DFT-PBEsol run on a-SiO2 terminated by OH at an areal density of 4.1 nm⁻², band of the wag of CH2 bonded to C and Si (mixed with the rock of CH3 bonded to C; one mode per cell) at the reacting site before the step O-H* + O-Si(nPr)Cl2* → (O)2Si(nPr)Cl* + HCl (earlier: Si(nPr)Cl3 binds at O-H and loses Cl as HCl), supercell cross-section 1.5 nm² (remark: not checked against measurements; one small patch, and a learned potential made the glass) finished: IIR per cell (E ⊥ surface) = 1.3 km/mol
r2SCAN with HSE06 band edges run on monoclinic Al7BN8 [Cm], boron-site cadmium, chemically ordered alloy, elemental reservoirs (Δμi = 0 for all species) (remark: not converged with the cell's size; not checked against measurements) finished: defect formation energy with EF halfway between the VBM and CBM = 1.38 eV, stable charge state q at midgap EF = -1 e
RPBE//rev-vdW-DF2 run on the reaction CH3C* → CH2C* + H* on Co/Si-terminated CoSi2(110) (remark: not checked against measurements) finished: ΔE of reaction with adsorbates at infinite separation = 0.72 eV
binary-encounter-Bethe (BEB) theory on G0W0 levels//ωB97X-D3(BJ) run on gaseous SeEt2, name: diethylselenium (remark: not checked against measurements) finished: total EI cross section (10 eV) = 0.539 Å², total EI cross section (12 eV) = 1.35 Å², total EI cross section (15 eV) = 3.23 Å², total EI cross section (20 eV) = 7.13 Å², total EI cross section (30 eV) = 12.5 Å², total EI cross section (50 eV) = 16.5 Å²
r2SCAN+rVV10 run on a single Ru adatom on two layers of pseudomorphic Zn on Cu(100) (remark: a lower site may have been missed; the adatom is metastable, as it's lower once it enters or rearranges the surface; the adatom is partly embedded, or the surface buckles under it; probably depends on the cell's size; the added element's arrangement is assumed) finished: energy change on exchange with a surface atom = -1.999 eV
DFT-HSE06 run on θ-Al2O3 [C2/m], gallium–silicon complex (Ga(Al)–Si(Al)), charge 0, spin 1/2, on the Al site with 4 O at a mean 1.77 Å and the Al site with 4 O at a mean 1.77 Å, about C1 symmetry, nucleus: O with 1 Ga at 1.90 Å and 3 Al at 1.91 to 1.94 Å, 3.37 Å from the atom with the most spin (remark: this charge is never the stable one) finished: principal component of A(¹⁷O) with the smallest absolute value = -72.6 MHz, intermediate-magnitude principal value of the ¹⁷O hyperfine tensor = -72.8 MHz, largest-magnitude principal value of the ¹⁷O hyperfine tensor = -97.6 MHz, core contribution to the ¹⁷O Fermi contact term = 5.47 MHz
RPBE//r2SCAN+rVV10 run on chlorine-terminated rutile TiO2 (110) facet with 2.6 bridging and 2.6 singly coordinated Cl per nm², etch step *TiCl2 + HCl(g) → *TiCl2-Cl + H (on 1 O), where Cl is shared with Ti (HCl splitting its H-Cl bond), before the step, one Ti at the site has bonded neighbors O at 1.83, 1.84, 1.96, 2.01 Å and Cl at 2.47, 2.50 Å, simulation cell area 1.15 nm² (remark: not checked against measurements; includes the strain of a crowded layer; other bonds change too; sensitive to the slab's thickness; the product isn't quite the equation's) finished: energy of the product relative to the separated reactants = 0.76 eV
rev-vdW-DF2 run on a-InGaZnO4 terminated by OH at an areal density of 6.9 nm⁻², band of the bend of OH bonded to two Zn (the 3rd highest in wavenumber of 3 such; one mode per cell) at the reacting site before the step O-MoO2Cl* + H2O → O-MoO2(OH)* + HCl (earlier: MoO2Cl2 binds at O-H and loses Cl as HCl), supercell cross-section 1.2 nm² (remark: such values missed their lab check in r2SCAN+rVV10; one small patch, and a learned potential made the glass) finished: wave number (harmonic) = 843 cm-1